Calculated properties

[HSEsol] Mo₂O₉Zn₃ (P2₁/m): calculated smallest direct gap = 4.74 eV, D_calc = 4.35 g cm⁻³, energy relative to competing phases = 7 meV per atom
[HSE06] LaMgO₆SrTa (Pc): calculated smallest direct gap = 5.89 eV, D_calc = 6.91 g cm⁻³, energy relative to competing phases = -5 meV per atom